DFT results

Ta$_{2}$MoGa (P4/mmm) | DFT-LDA | heat of formation: -0.18 eV atom⁻¹
Sc$_{2}$Si (P-3m1) | MACE-MPA-0 (machine-learned potential) (remark: doubtful: it includes the strain energy of another functional's geometry) | heat of formation: -0.18 eV atom⁻¹